Relaxed structures from a DFT study of one N2 molecule in amorphous HfAl2O5

They can include metastable forms, forms that only their symmetry keeps from distorting, and reference structures, such as a clean host or a free molecule. Many lattices were held, and may come from another functional. Learned potentials proposed many of the starting structures, and made any amorphous part.

A cell of the film with one added N2 (28 Al, 14 Hf, 2 N and 70 O atoms), relaxed in r2SCAN+rVV10:
114
Lattice="10.6188 0.1594 -0.0036 0.1585 11.3097 0.2299 -0.0048 0.2298 10.8991" pbc="T T T"
O 4.118 7.614 0.518
Al 9.001 1.406 0.6
O 8.534 6.141 0.646
O 5.16 1.72 0.69
O 2.57 3.302 0.671
Al 2.276 7.639 0.84
O 6.853 8.408 0.772
N 7.478 3.997 0.851
O 1.61 6.008 0.897
O 0.824 8.757 0.889
Al 7.952 9.855 1.036
O 4.743 5.009 1.082
O 1.744 0.096 1.158
Al 4.26 3.201 1.185
Hf 5.106 9.131 1.51
Al 0.381 10.245 1.724
O 6.479 10.659 1.773
O 10.251 1.697 1.868
Al 6.173 1.039 2.015
O 7.8 1.665 1.971
O 10.562 4.498 2.159
O 9.293 9.895 2.246
Hf 1.31 2.835 2.363
Hf 8.794 5.443 2.388
O 2.534 7.509 2.62
O 4.991 3.37 2.837
Al 5.218 5.103 2.818
O 2.963 1.674 2.935
O 4 10.364 2.889
O 6.84 5.767 2.981
O 9.865 7.02 3.042
Hf 1.179 5.883 3.086
Al 2.522 11.272 3.132
O 2.347 4.299 3.2
O 5.133 8.28 3.45
O 1.066 10.183 3.37
Hf 9.135 1.919 3.629
Al 9.313 8.659 3.591
O 5.535 1.023 3.664
O 8.52 3.826 3.793
Al 4.255 2.255 3.983
O 0.556 2.104 4.123
Al 3.451 7.312 4.112
O 7.679 8.443 4.051
O 4.624 5.973 4.207
O 8.145 0.359 4.424
Al 4.583 9.727 4.417
Hf 6.503 7.046 4.6
O 1.985 6.598 4.806
Al 6.499 0.377 4.965
O 0.176 4.953 5.058
O 10.198 8.932 5.072
O 2.438 11.268 5.06
O 3.473 8.698 5.25
Al 0.994 9.947 5.172
Al 1.126 1.176 5.496
O 4.372 2.59 5.647
O 5.766 10.235 5.597
Hf 9.108 4.329 5.706
O 9.144 2.297 5.776
O 7.822 5.953 5.753
O 10.64 11.428 5.957
Al 1.334 5.832 6.235
Al 8.788 0.544 6.278
O 6.764 1.234 6.45
O 5.875 7.497 6.53
O 1.358 9.084 6.737
O 8.331 10.119 6.82
Al 2.989 8.487 6.934
O 1.627 1.898 6.989
O 7.353 3.9 7.089
Hf 9.928 8.721 7.111
Hf 5.576 2.715 7.188
O 2.126 4.458 7.219
O 10.564 6.7 7.186
O 2.809 6.801 7.21
Hf 6.492 9.342 7.38
O 10.045 3.967 7.624
O 5.058 4.764 7.641
Hf 6.819 5.931 7.647
Al 3.448 5.391 7.936
O 7.927 7.953 8.014
O 4.169 9.286 8.011
O 9.014 0.913 8.104
Al 2.621 1.196 8.236
Al 1.079 3.368 8.157
O 4.34 1.43 8.396
Hf 8.51 2.805 8.509
Al 10.124 5.826 8.723
O 10.408 9.877 8.72
O 8.368 5.554 8.903
O 6.606 2.273 9.012
O 6.577 10.46 9.004
O 1.64 2.173 9.421
O 2.313 11.078 9.371
O 0.796 4.692 9.468
O 6.07 6.742 9.564
O 10.092 7.358 9.629
Al 3.374 9.655 9.551
Al 9.248 10.96 9.611
O 3.429 5.516 9.713
Hf 5.734 0.649 9.856
O 2.154 8.409 9.903
Hf 7.995 7.556 10.141
Al 0.321 8.658 10.084
O 9.202 2.856 10.288
Al 1.322 0.733 10.417
O 7.825 0.399 10.638
Al 4.71 6.378 10.612
O 8.933 9.406 10.56
Al 1.998 4.983 10.677
O 4.478 10.443 10.741
N 6.754 4.147 10.904
O 10.427 11.618 10.933

A cell of the film with one added N2 (28 Al, 14 Hf, 2 N and 70 O atoms), relaxed in r2SCAN+rVV10:
114
Lattice="10.6188 0.1594 -0.0036 0.1585 11.3097 0.2299 -0.0048 0.2298 10.8991" pbc="T T T"
Al 8.964 1.432 0.615
O 2.6 3.311 0.645
O 8.11 5.756 0.589
O 4.14 7.536 0.573
O 5.163 1.723 0.68
Al 2.281 7.666 0.837
O 6.886 8.344 0.827
O 1.613 6.041 0.905
O 0.808 8.771 0.897
O 4.938 4.891 1.01
Al 7.954 9.832 0.98
O 1.749 0.111 1.109
Al 4.28 3.172 1.186
Hf 5.095 9.096 1.492
O 6.427 10.698 1.527
Al 0.353 10.289 1.688
O 10.225 1.613 1.892
Al 6.182 1.021 1.981
O 7.77 1.726 1.971
O 10.539 4.491 2.081
O 9.253 9.923 2.232
Hf 1.268 2.816 2.288
Hf 8.769 5.395 2.325
O 2.499 7.574 2.616
Al 5.302 5.061 2.765
O 3.946 10.294 2.834
O 2.934 1.672 2.865
O 4.977 3.334 2.881
O 9.807 7.028 2.891
O 2.282 4.351 3.042
O 6.889 5.718 3.067
Hf 1.15 5.93 3.054
Al 2.513 11.265 3.072
O 1.043 10.22 3.325
O 5.435 0.8 3.533
O 5.242 8.37 3.453
Al 9.313 8.657 3.541
Hf 9.111 1.905 3.666
O 8.559 3.831 3.794
Al 4.253 2.112 3.944
O 4.623 6.052 4.038
O 0.553 2.193 4.103
Al 3.444 7.385 4.074
O 7.726 8.442 4.13
Al 4.676 9.832 4.393
O 7.92 0.552 4.518
Hf 6.511 7.062 4.597
O 1.996 6.62 4.789
N 3.236 3.57 4.952
O 10.242 8.911 5.003
O 2.405 11.331 5.018
O 0.17 5.035 5.113
Al 0.983 9.992 5.113
Al 6.254 0.684 5.161
O 3.53 8.765 5.2
Al 1.075 1.224 5.468
N 3.451 4.504 5.524
O 4.949 2.004 5.571
Hf 9.118 4.341 5.726
O 5.736 10.361 5.702
O 9.199 2.331 5.808
O 7.807 5.937 5.777
O 10.567 11.467 5.843
Al 8.715 0.581 6.309
Al 1.321 5.936 6.28
O 5.88 7.514 6.523
O 6.949 1.185 6.749
O 1.371 9.141 6.676
O 8.37 10.115 6.839
O 1.692 1.949 6.938
Al 3.011 8.544 6.87
O 7.364 3.887 7.143
Hf 9.927 8.756 7.052
O 2.83 6.855 7.189
O 10.582 6.773 7.3
Hf 5.669 2.68 7.357
O 2.034 4.564 7.366
Hf 6.508 9.365 7.389
Hf 6.818 5.946 7.65
O 10.029 3.988 7.673
O 5.03 4.716 7.662
Al 3.444 5.451 7.971
O 4.164 9.302 7.988
O 9.154 0.924 8.145
O 7.937 7.947 8.05
Al 2.631 1.199 8.212
Al 1.05 3.382 8.222
O 4.346 1.425 8.45
Hf 8.524 2.785 8.57
O 10.424 9.78 8.726
Al 10.117 5.805 8.789
O 8.356 5.567 8.887
O 6.606 2.308 9.144
O 6.581 10.425 9.052
O 2.292 11.065 9.3
O 1.625 2.147 9.399
O 6.039 6.752 9.51
Al 3.341 9.646 9.508
O 0.755 4.652 9.564
Al 9.29 10.927 9.601
O 3.422 5.554 9.739
Hf 5.747 0.589 9.945
O 10.067 7.224 9.872
O 2.149 8.395 9.923
Al 0.283 8.589 10.125
Hf 7.982 7.445 10.185
Al 1.321 0.696 10.369
O 9.163 2.928 10.36
O 8.93 9.36 10.545
O 7.88 0.403 10.607
Al 4.758 6.336 10.624
Al 2 5.002 10.704
O 4.434 10.389 10.718
O 10.44 11.598 10.913

A cell of the film with one added N2 (28 Al, 14 Hf, 2 N and 70 O atoms), relaxed in r2SCAN+rVV10:
114
Lattice="10.6188 0.1594 -0.0036 0.1585 11.3097 0.2299 -0.0048 0.2298 10.8991" pbc="T T T"
O 4.105 7.635 0.511
Al 8.963 1.426 0.595
O 8.159 5.772 0.555
O 5.182 1.624 0.68
O 2.605 3.39 0.677
Al 2.25 7.671 0.832
O 6.865 8.354 0.783
O 1.581 6.04 0.9
O 0.801 8.787 0.889
O 4.918 5.007 0.974
Al 7.956 9.822 1.028
O 1.749 0.093 1.096
Al 4.366 3.216 1.054
Hf 5.114 9.127 1.513
Al 0.357 10.296 1.695
O 10.251 1.642 1.846
O 6.514 10.605 1.821
Al 6.197 1.003 1.998
O 7.777 1.731 1.952
O 10.554 4.491 2.095
O 9.287 9.915 2.23
Hf 1.317 2.846 2.323
Hf 8.77 5.406 2.314
O 2.513 7.532 2.605
Al 5.258 5.101 2.745
O 4.964 3.377 2.756
O 2.937 1.667 2.913
O 9.812 7.029 2.89
O 3.995 10.363 2.858
O 6.866 5.745 3.005
Hf 1.148 5.893 3.065
Al 2.517 11.275 3.082
O 2.295 4.306 3.211
O 1.051 10.228 3.334
O 5.133 8.294 3.439
Al 9.307 8.655 3.536
O 5.53 1.022 3.638
Hf 9.131 1.917 3.595
O 8.531 3.84 3.746
Al 4.251 2.266 3.913
O 7.686 8.439 4.037
O 0.546 2.134 4.093
O 4.614 5.977 4.118
Al 3.437 7.312 4.085
O 8.144 0.351 4.377
Al 4.568 9.742 4.399
Hf 6.498 7.046 4.563
O 1.966 6.61 4.775
Al 6.504 0.349 4.922
O 0.121 5.028 5.046
O 10.216 8.919 5.005
O 2.435 11.266 5.032
Al 0.985 9.97 5.128
O 3.458 8.707 5.219
Al 1.127 1.188 5.446
O 4.381 2.622 5.576
O 5.756 10.229 5.586
O 9.124 2.298 5.71
Hf 9.089 4.32 5.678
O 7.818 5.954 5.729
O 10.628 11.448 5.933
Al 1.302 5.882 6.22
Al 8.775 0.58 6.27
O 6.769 1.225 6.4
O 5.889 7.518 6.493
O 1.337 9.131 6.708
O 8.32 10.131 6.777
O 1.678 1.899 6.93
Al 2.969 8.538 6.902
O 7.325 3.875 7.041
Hf 9.91 8.744 7.046
Hf 5.587 2.687 7.101
O 2.099 4.516 7.185
O 10.562 6.747 7.24
O 2.757 6.86 7.154
Hf 6.507 9.322 7.368
O 5.047 4.866 7.507
O 10.048 3.914 7.592
Hf 6.819 5.946 7.592
Al 3.433 5.48 7.876
O 7.956 7.938 8.019
O 4.172 9.265 8.006
O 8.971 0.967 8.115
Al 2.64 1.09 8.146
Al 1.104 3.348 8.097
O 4.402 1.092 8.201
Hf 8.46 2.89 8.573
Al 10.127 5.805 8.738
O 10.341 9.822 8.706
O 8.37 5.479 8.831
N 3.887 3.242 8.929
O 6.535 2.293 8.995
O 6.712 10.398 9.021
O 2.287 11.02 9.325
O 1.662 2.116 9.354
O 0.81 4.65 9.45
O 6.06 6.776 9.48
Al 3.359 9.615 9.546
Al 9.18 10.942 9.58
O 3.368 5.717 9.67
Hf 5.747 0.575 9.795
O 10.061 7.242 9.801
N 4.367 3.45 9.912
O 2.103 8.405 9.903
Al 0.244 8.63 10.11
Hf 7.978 7.457 10.171
Al 1.303 0.692 10.352
O 9.075 2.957 10.371
O 7.805 0.384 10.646
Al 4.731 6.436 10.573
O 8.936 9.356 10.572
Al 1.986 5.055 10.657
O 4.501 10.42 10.705
O 10.394 11.634 10.877
